Simulation summary

crystal; symmetry; case; theory; remark; ΔE_seg (site adjacent to the fault plane, nearest position, negative = segregation favored) [eV]
InAs; #216; C substituting for In at the (110) antiphase boundary, after a lateral shift from the ideal structure, charge state +1; HSE06 on r²SCAN geometries; "not checked against measurements; the reference site may not be converged"; -0.852